Simulation summary

| crystal | space group | case | method | remark | result |
|---|---|---|---|---|---|
| PdPtSe₄ | Pca2₁ | - | revTPSS | - | density of states within about 0.4 eV of the Fermi level 0.619 states/eV per atom |
| GaAl5SbAs5 | Pmm2 | +3% shear strain between [100] and [010] | B1WC | - | computed smallest direct gap 1.694 eV |
| WRu₂Zn | P4/mmm | - | PET-OMat-S (machine-learned potential) | - | elastic constant C44 104.6 GPa; Poisson's ratio (Hill average) 0.320; longitudinal speed of sound in a polycrystal 5.102 km/s; transverse speed of sound in a polycrystal 2.624 km/s; elastic Debye temperature 359.2 K |
| Au₈Ba₂Bi₃As | Pm | - | MACE-MPA-0 (machine-learned potential) | doubtful: it relaxed to a cell whose proportions differ from the given one's by over 8% | volume 26.5 Å³ per atom |
| FePtCu | Imm2 | spins parallel | AM05 | - | net magnetic moment 1.07 μB per atom |
| Pb₂MgZnSe₄ | Pm | - | PBEsol | - | mean electron effective mass 0.51 electron masses |
| Pb₂Hg₃S₄Se | Imm2 | - | HSE06 | - | volume 30.4 Å³ per atom |
| atokite (Pd₃Sn) | - | under biaxial strain of -3% in the (001) plane, other dimensions fixed | LAK | - | energy relative to the unstrained cell 30.05 meV/atom; mean in-plane stress, positive in tension -9.936 GPa |
| Na4K2I5Cl | C2/m | - | HSE06 | - | mean electron effective mass 0.32 electron masses |
| Ag2InF5 | Cmcm | - | PBE0 | - | computed band gap 3.64 eV |
| Mn₂CoSn₃ | Cmmm | - | PBEsol | - | net magnetic moment 0.81 μB per atom |
| Ca₂CuF₈ | C2/m | - | PBEsol | - | volume 12.9 Å³ per atom |
| MgMo₅Se₈ | F4̄3m | lattice fixed to that of MgCr₅Se₈ | LDA | doubtful: the gap is so narrow that the bands may be crossed or inverted | computed smallest direct gap 0.147 eV |
| Fe₃CoNi₈ | Cmmm | +1% (001) biaxial strain | PBEsol | - | lattice constant a 4.962 Å; lattice constant b 14.88 Å; lattice constant c 3.473 Å; density 9.017 g/cm³; mean distance to the nearest neighbour 2.463 Å; shortest distance from Fe to its first shell of neighbours 2.461 Å |
| CoPd₂PtGe₈ | C2 | - | PET-OMat-S (machine-learned potential) | without LO-TO splitting | highest zone-center phonon frequency 233 cm⁻¹ |
| LaY₂In₃Se₆ | C2/m | ordered C2/m structure with 67% unlike-atom pairs | PBEsol | - | volume 28.2 Å³ per atom |
| Sr2Au2Bi | Cmmm | - | PBEsol | - | volume 27.4 Å³ per atom |
| Zr2PdAuGa2 | P3m1 | P3m1 order with 25% unlike pairs | HSE06 | - | density of states within about 0.4 eV of the Fermi level 0.393 states/eV per atom |
| Zr₂GeP₃ | P4̄m2 | - | PET-MAD-S 1.6 (machine-learned potential) | - | volume 17.4 Å³ per atom |
| MgFeCl₆ | R3̄ | (101̄1)-layered antiferromagnetic order | PBEsol | - | volume 20.0 Å³ per atom |
| Ba₅V₅O₁₄ | P3̄m1 | - | PBEsol | doubtful | volume 14.1 Å³ per atom |
| IrRu | P3̄m1 | - | HSE06 | - | volume 13.6 Å³ per atom |
| La₂TaNbO₈ | C2 | - | vdW-DF-C09 | doubtful | mean electron effective mass 2.98 electron masses |
| Ge₇Si | P4̄m2 | uniaxial ε_[100] = +2%, ε_⊥ = 0 | Tersoff (force field) | without LO-TO splitting | highest zone-center phonon frequency 423 cm⁻¹ |